DFT results

SG4 predicts that Sn3Ge3Si (space group Cm, No. 8) has a D(E) averaged from about 0.4 eV below to about 0.4 eV above E_F of 0.084 states/eV per atom. r²SCAN predicts that a neutral tantalum vacancy defect (site 1 of 3) in Ta3NbTi2C6 (space group P3m1, No. 156) (48-atom cell) has a D(E) averaged from about 0.4 eV below to about 0.4 eV above E_F of 0.267 states/eV per atom. OFR2 gives a sulfur substitutional on nitrogen (next to 1 Hf, 3 Nb and 2 Zr) in HfZrNb2N4 (space group P-1, No. 2) (1 in 16) a D(E) averaged from about 0.4 eV below to about 0.4 eV above E_F of 0.269 states/eV per atom. PBEsol gives a neutral zinc vacancy defect (site 1 of 3) in Mg3La2Zn3 (space group R3m, No. 160) (32-atom cell) a D(E) averaged from about 0.4 eV below to about 0.4 eV above E_F of 0.487 states/eV per atom. HSE06 predicts that an iodine substitutional on tellurium (site 1 of 3) in Zr5Te6 (space group P-3m1, No. 164) (1 in 18) has a D(E) averaged from about 0.4 eV below to about 0.4 eV above E_F of 0.424 states/eV per atom. HSE06 predicts that Cd substituting for Zn (site 3 of 5) in Ba2AgZn7 (space group P-4m2) (1 in 28) has a D(E) averaged from about 0.4 eV below to about 0.4 eV above E_F of 0.545 states/eV per atom. r²SCAN gives La substituting for Sc in ScRuNiZn (space group F-43m) (1 in 8) a D(E) averaged from about 0.4 eV below to about 0.4 eV above E_F of 0.568 states/eV per atom. r²SCAN gives Au4Ag (space group C2/m, No. 12) a D(E) averaged from about 0.4 eV below to about 0.4 eV above E_F of 0.259 states/eV per atom. r²SCAN gives a neutral aluminum antisite on the gallium site in CuGa4AlO8 (space group F-43m, No. 216) (28-atom cell) a D(E) averaged from about 0.4 eV below to about 0.4 eV above E_F of 0.476 states/eV per atom. HISS gives a niobium substitutional on ruthenium in B2 RuAl (1 in 16) a D(E) averaged from about 0.4 eV below to about 0.4 eV above E_F of 0.329 states/eV per atom. PBEsol gives a neutral Nb vacancy (site 3 of 3) in TaNb7 (space group I4/mmm) (32-atom cell) a D(E) averaged from about 0.4 eV below to about 0.4 eV above E_F of 1.344 states/eV per atom. rSCAN gives Si substituting for Mn in MnAl12 (space group Im-3) (1 in 4) a D(E) averaged from about 0.4 eV below to about 0.4 eV above E_F of 0.375 states/eV per atom.